| crystal | space group | method | result |
|---|---|---|---|
| La2AgIn3 | Cm | r2SCAN | magnetisation 0.028 T; spin polarisation at Fermi level 56 % |
| T-La2CuO4 | I4/mmm | r2SCAN | elastic constant (C11) 293 GPa; elastic constant (C12) 80.0 GPa; elastic constant (C13) 107 GPa; elastic constant (C33) 278 GPa; elastic constant (C44) 51.3 GPa; elastic constant (C66) 61.8 GPa |
| CsP4H7 | P1 | HSE06 | calculated band gap 2.80 eV |
| TiWB | Fmmm | r2SCAN | interband ε2 (0.5 eV) 42; interband ε2 (0.75 eV) 32; interband ε2 (1 eV) 31; interband ε2 (1.25 eV) 28; interband ε2 (1.5 eV) 24; interband ε2 (2 eV) 24 |
| Cs2NpNb3O12 | R-3m | r2SCAN | volume 16.6 Å³/atom |
| Ca3Si2N2 | P2_1/m | r2SCAN | bulk modulus 68 GPa |
| PtCu5 | C2/m | r2SCAN | states at the Fermi level 0.30 per eV per atom |
| RbCo(SO4)2 | P-1 | r2SCAN+U | volume 14.0 Å³/atom |
| Zr6ZnTe2 | P-62m | r2SCAN | colour CIELAB (L*) 78; colour CIELAB (a*) 0.00; colour CIELAB (b*) 6; colour CIELAB (C*) 6 |
| Mg2MoCo5B2 | P4/mbm | r2SCAN | states at the Fermi level per eV per atom of its element (Mo 4d) 0.78; states at the Fermi level per eV per atom of its element (Co 3d) 0.42; states at the Fermi level per eV per atom of its element (B 2p) 0.15 |
| MgMnO3 | Pnma | r2SCAN+U | calculated band gap 1.52 eV |
| PtAg2 | P-3m1 | r2SCAN | mean Bader basin volume (Pt) 17.6 Å³; mean Bader basin volume (Ag) 15.7 Å³ |